1. FeBi2PbO6 (R3), R3 order with 29% unlike pairs: DFT-r2SCAN formation enthalpy -1.27 eV per atom